{"formula": "trigonal As1 Li1 Se1 Si1", "sg": "P3m1, #156", "xc": "DFT-r2SCAN", "ρ_calc [g cm⁻³]": 3.58, "energy of cohesion [eV per atom]": 3.54}
{"formula": "tetragonal Ba1 Pd1 Si3", "sg": "I4mm, #107", "xc": "DFT-r2SCAN", "⟨σ_abs⟩/V over the 700–1350 nm band for a small sphere in H₂O [μm² per μm³]": 6.3, "⟨σ_abs⟩/V over the 400–700 nm band for a small sphere in H₂O [μm² per μm³]": 14.2}
{"formula": "triclinic ordered Hf0.5Zr0.5O2", "sg": "P-1, #2", "xc": "DFT-r2SCAN", "ρ_calc [g cm⁻³]": 7.92, "energy relative to the most stable decomposition products [meV atom⁻¹]": 0, "energy of cohesion [eV per atom]": 7.67}
{"formula": "cubic O3 Os1 Sr1", "sg": "Pm-3m, #221", "xc": "r²SCAN, for the best-conducting or the mean polarisation", "lowest plasmon energy ħω_p (highest-conductivity or averaged polarization) [eV]": 1.71}
{"formula": "AcBiSb2O8", "sg": "C2", "xc": "DFT-r2SCAN", "ion-clamped dielectric constant": 4.38, "frequency of the softest optical mode at the Brillouin-zone center [cm^-1]": 73, "ω_max(Γ) with LO–TO splitting [cm^-1]": 712, "mean wavenumber of the polar vibrational modes [cm^-1]": 150}
{"formula": "cubic Cs2 F6 Li1 Sc1", "sg": "Fm-3m, #225", "xc": "r²SCAN, of the electrons alone, at long wavelengths", "index of refraction": 1.540, "Δn": 0.000}
{"formula": "orthorhombic Ge1 Se1 Te1", "sg": "I2_12_12_1, #24", "xc": "r²SCAN+rVV10", "theoretical Kane parameter Ep for the transition across the lowest direct bandgap [eV]": 0.02, "theoretical absorption onset relative to the band gap [eV]": 0.86}
{"formula": "tetragonal Al1 Ge1 Na4", "sg": "P4/nmm, #129", "case": "pair: Al Ge", "xc": "a learned potential", "minimum ΔE_swap for one atom pair (MLIP energies and geometries, no DFT relaxation) [eV]": 1.47, "MLIP energy of the most stable alternative ordering relative to the crystal (smallest cells, or any cell if clearly below the crystal, relaxed with the MLIP but not DFT) [meV atom⁻¹]": 93}